DFT results

r2SCAN+rVV10 gives orthorhombic CrV₅(131) (Cmmm) a surface energy per unit area of 2.84 J/m2.